Calculated properties

- diamond cubic elemental silicon, complex of S at a substitutional site and In at a substitutional site, total magnetic moment 0 μB for q = +1 and 1 μB for q = 0: HSE06 mass-weighted displacement ΔQ between the charge states (+1/0) 1.13 amu^½ Å, largest displacement of an atom between the charge states (+1/0) 0.08 Å
- β-gallium sesquioxide, complex of Ga-site Mg and Ga-site Fe, charge +1, spin 3/2, on the Ga site with 6 O at a mean 2.00 Å and the Ga site with 6 O at a mean 2.00 Å, about C1 symmetry, nucleus: Mg with 6 O at 1.97 to 2.20 Å, part of the defect, 3.08 Å from the atom with the most spin: DD-PBE0 on HSE06 geometries (remark: the ground state is unsure; the isotropic part lacks core polarization) isotropic ²⁵Mg hyperfine coupling a -0.65 MHz, axial ²⁵Mg hyperfine coupling b (A∥ = a + 2b) -0.24 MHz
- CoSi (cobalt monosilicide) (P213, no. 198), B20 structure, loaded in tension along [100] under uniaxial stress: r2SCAN transverse strain (perpendicular to the load and to [010], at 30% tensile strain) -6.9 %
- wurtzite indium mononitride, In-site Ta, defect charge of +2: r2SCAN + T-matrix (remark: not checked against measurements; the defect's scattering is probably a little low; a charged defect's resonance can depend on the cell's size) lowest resonant phonon-scattering frequency (sharp or broad, from the scattering phase shifts) 5.6 THz